non-crystalline Al<sub>2</sub>O<sub>3</sub> carrying 7.2 OH per nm² of surface, surface O atom (bonded to 2 H and Al; donating an H bond to Cl; 0.2 Å below the adsorbate-free surface's top heavy atom) beside reacted SiMe3Cl (split into C3H9Si (on O) and Cl (with no bond to the surface)), θ = 0.90 nm⁻²
functional: r2SCAN on r2SCAN+rVV10 geometries
remark: one small patch, and a learned potential made the glass; the surface is metastable, as it has a lower form; other products may be lower
Bader charge on O in the ground state: -1.40 e
Bader charge of O with the core hole (hole charge included): -1.01 e

non-crystalline SiO<sub>2</sub> carrying 4.1 OH per nm² of surface, surface O atom (bonded to Si, and to Hf of the adsorbate; 0.5 Å below the adsorbate-free surface's top heavy atom; one of 3 alike) beside the adsorbed product of the step O-H* + (O)2HfCl2* → (O)3HfCl* + HCl (earlier: HfCl4 binds at O-H and loses Cl as HCl, then the grafted group loses Cl as HCl to another O-H), θ = 0.69 nm⁻²
functional: r2SCAN on r2SCAN+rVV10 geometries
remark: one small patch, and a learned potential made the glass; the surface is metastable, as it has a lower form; the product may have lower forms
Bader charge on O in the ground state: -1.45 e
Bader charge of O with the core hole (hole charge included): -0.82 e
initial-state ΔBE(O 1s) range across like atoms (max − min): 0.11 eV

monoclinic HfO2 (P21/c), Si on Hf's site next to interstitial H, charge -1, atom: O with 3 Hf at 2.06 to 2.11 Å, 2.0 Å from the defect
functional: r²SCAN
ground-state Bader charge of O: -1.28 e
Δq<sub>Bader</sub>(O) relative to the pristine bulk: 0.07 e

OH-terminated m-ZrO<sub>2</sub>(-111) (4.5 bridging OH nm⁻²), surface O atom (bonded to 3 Zr, and to Hf of the adsorbate; 1.1 Å below the adsorbate-free surface's top heavy atom) beside the adsorbed product of the step O-H* + HfCl4 → O-HfCl3* + HCl, θ = 0.75 nm⁻²
functional: r2SCAN on r2SCAN+rVV10 geometries
remark: the product may have lower forms
Bader charge on O in the ground state: -1.33 e
Bader charge of O with the core hole (hole charge included): -0.83 e

non-crystalline InGaZnO<sub>4</sub> carrying 6.9 OH per nm² of surface, surface O atom (bonded to H and Zn, and to Si of the adsorbate; donating an H bond to O; 0.1 Å above the adsorbate-free surface's top heavy atom) beside reacted SiH2I2 (split into SiH2 (on O), I (on Zn) and I (on In)), θ = 0.86 nm⁻²
functional: r2SCAN on r2SCAN+rVV10 geometries
remark: one small patch, and a learned potential made the glass; the surface is metastable, as it has a lower form; other products may be lower
Bader charge on O in the ground state: -1.49 e
Bader charge of O with the core hole (hole charge included): -0.89 e

amorphous HfO<sub>2</sub> capacitor with TiN(001) electrodes, O atom (bonded to 4 Hf at 2.16 to 2.37 Å; 4.4 Å into the amorphous HfO2 from the electrode's outer plane) in a stack
functional: r²SCAN
remark: one small model of the interface; the stack has a lower, rebuilt form
Bader charge on O in the ground state: -1.41 e
number of electrons gained by the core-ionized atom in bands within ~1 eV of E<sub>F</sub>: 0.00

fluorinated hexagonal La2O3(0001), with 15.0 F per nm², surface O atom (bonded to 3 La; 2.8 Å below the surface's top heavy atom; one of 2 alike)
functional: r2SCAN on r2SCAN+rVV10 geometries
remark: one of several forms of this termination; the surface is metastable, as it has a lower form
Bader charge on O in the ground state: -1.36 e

(2×2)-O/Ru(0001) (0.25 ML, hcp hollow), surface O atom (bonded to 3 Ru, and to Al of the adsorbate; 0.1 Å above the adsorbate-free surface's top heavy atom) beside intact adsorbed AlMe2(OiPr), θ = 0.99 nm⁻²
functional: r2SCAN on r2SCAN+rVV10 geometries
Bader charge on O in the ground state: -1.17 e
Bader charge of O with the core hole (hole charge included): -0.81 e

4H-SiC, oxygen replacing carbon (O<sub>C</sub>), 4H polytype, charge 0, on the C site with 4 Si at 1.89 Å, atom: O with 2 Si at 1.68 Å, part of the defect
functional: r²SCAN
ground-state Bader charge of O: -1.66 e

ZrHfO<sub>4</sub> (Pc, no. 7), tungsten replacing hafnium (W<sub>Hf</sub>), ferroelectric orthorhombic phase with alternating (001) planes of Hf and Zr, q = +2
functional: r²SCAN
O Bader charge (one atom, 1.8 Å from the defect center): -1.13 e
mean QTAIM charge q(O) of 4 atoms 2.0 Å from the centre of the defect: -1.24 e
mean QTAIM charge q(O) of 2 atoms 2.2 Å from the centre of the defect: -1.29 e
O Bader charge (one atom, 3.3 Å from the defect center): -1.31 e
O Bader charge (one atom, 3.4 Å from the defect center): -1.31 e
mean QTAIM charge q(Zr) of 2 atoms 3.4 Å from the centre of the defect: 2.67 e

sinoite (Si<sub>2</sub>N<sub>2</sub>O), boron replacing silicon next to oxygen on the nitrogen site (B<sub>Si</sub>–O<sub>N</sub>), in the q = 0 charge state
functional: r²SCAN
O Bader charge (one atom, 1.2 Å from the defect center): -1.62 e
O Bader charge (one atom, 1.9 Å from the defect center): -1.62 e
mean QTAIM charge q(N) of 2 atoms 2.0 Å from the centre of the defect: -2.27 e
Si Bader charge (one atom, 2.4 Å from the defect center): 3.16 e
Si Bader charge (one atom, 2.5 Å from the defect center): 3.16 e
Si Bader charge (one atom, 2.8 Å from the defect center): 3.12 e